Simulation summary

According to HSE06, a Ga vacancy near the interface of Al2O3 on In0.5Ga0.5As(110) (1.0 Å into the In0.5Ga0.5As from interface 1, the upper (110) face of In0.5Ga0.5As against Al2O3, at a site bonded to 3 As + 1 O) (remark: one site in one model; one charge is only metastable; includes a wider rearrangement of the stack; the carrier is trapped on other atoms nearby; not converged with the cell's size; this method missed its lab check) has a -1/-2 CTL relative to the In₀.₅Ga₀.₅As VBM of 1.13 eV, a depth of the (-1/-2) level below the In₀.₅Ga₀.₅As conduction band minimum of -0.62 eV, a defect level (-1/-2) above EV of a-Al₂O₃ of 5.23 eV and a CTL (-1/-2) depth below the a-Al₂O₃ CBM of 0.20 eV.